Computed values

optB88-vdW//rev-vdW-DF2 run on reaction MoCpN* → MoN* + (Cp)* on Mo(110) (remark: this method puts whole depositions too far uphill) finished: reaction energy for separately adsorbed reactants and products = 0.32 eV
rev-vdW-DF2 run on Ru(acac)3 → Ru(acac)2 + acac (reactant and products adsorbed on Ru(10-15)), acac: acetylacetonate (remark: this method puts whole depositions too far uphill) finished: reaction energy for separately adsorbed reactants and products = -1.65 eV